rock-salt columbium carbide (Fm-3m)
functional: DFT-PBE
density of states within about 0.2 eV of the Fermi energy: 0.370 states/eV per atom
Fermi-surface average of v$_{F}$: 8.032 10⁵ m/s

GeBi$_{2}$SeTe$_{3}$, atomically thin sheet
functional: hybrid DFT (HSE06)
theoretical band gap: 1.0 eV

SrPb$_{2}$Zr$_{3}$O$_{9}$ (Amm2), lattice parameters set to CaPb$_{2}$Zr$_{3}$O$_{9}$ values
functional: DFT-PBEsol
avg. NN distance r$_{NN}$: 2.110 Å
⟨d⟩ from the Sr site to its 5 NNs: 2.661 Å

Al2AsSb (P3m1), -1% biaxial strain in the (0001) plane
functional: PET-OMat-S (machine-learned potential)
remark: without LO-TO splitting
top zone-centre optical mode: 360 cm^-1

BiNbS$_{2}$Se$_{2}$, atomically thin sheet, in-plane ε$_{xx}$ = ε$_{yy}$ = +4.5%
functional: PET-MAD-S 1.6+D3(BJ) (machine-learned potential)
total energy per atom referenced to zero strain: 32.64 meV per atom
average in-plane stress (tensile positive): 2.378 N/m

SnGe2SiO8 (C2)
functional: SevenNet-0 (machine-learned potential)
remark: without LO-TO splitting
top zone-centre optical mode: 1003 cm^-1

Ti$_{3}$Pt$_{2}$CuAl$_{6}$ (Imm2), biaxial ε$_{∥}$ = +1%, (010) plane
functional: PET-OMAD-S (machine-learned potential)
total energy per atom referenced to zero strain: 1.709 meV per atom
avg. in-plane stress (+ = tension): 1.810 GPa

MoN (F-43m)
functional: DFT (LDA)
remark: doubtful: it includes the strain energy of another functional's geometry
formation energy: -0.4 eV/atom
lab value: MoN (phase not stated): formation enthalpy = -70 kJ/mol